Q: What does HSE06 hybrid DFT give for F on O's site next to Hf on Y's site in cubic Y2O3 (space group Ia-3) (charge -1, spin 1/2, on the Y site with 6 O at a mean 2.28 Å, about C1 symmetry, nucleus: F with 3 Y at 2.26 to 2.38 Å, part of the defect, 2.32 Å from the atom with the most spin) (remark: in a test radical the isotropic part was over 25% off the all-electron value)?
A: The ¹⁹F isotropic hfc constant is 9.85 MHz and the axial component b of the fluorine-19 hyperfine interaction (A∥ = a_iso + 2b) is 2.04 MHz.

Q: What does PBEsol on HSE06 geometries give for the complex formed by a Ca atom occupying a Ga lattice site and F in an interstitial position (Ca_Ga–F_i) in hexagonal GaN (charge -1, spin 1/2, about C1 symmetry, nucleus: F with 3 Ga at 2.00 to 2.19 Å, 1 Ca at 2.19 Å and 1 N at 2.25 Å, part of the defect, 2.25 Å from the atom with the most spin) (remark: in a test radical the isotropic part was over 25% off the all-electron value)?
A: The ¹⁹F isotropic hfc constant is 27.5 MHz and the axial component b of the fluorine-19 hyperfine interaction (A∥ = a_iso + 2b) is 90.1 MHz.

Task: estimate the r2SCAN on HSE06 geometries result for the complex formed by a Ca atom occupying a Hf lattice site and a F atom occupying an O lattice site (CaHf–FO) in m-HfO2 (charge 0, spin 1/2, on the O site with 3 Hf at a mean 2.08 Å, about C1 symmetry, nucleus: F with 2 Hf at 2.09 to 2.22 Å and 1 Ca at 2.23 Å, part of the defect, 2.94 Å from the atom with the most spin) (remark: this charge is never the stable one; in a test radical the isotropic part was over 25% off the all-electron value).
Answer: ¹⁹F isotropic hfc constant -0.32 MHz and axial component b of the fluorine-19 hyperfine interaction (A∥ = a_iso + 2b) 3.18 MHz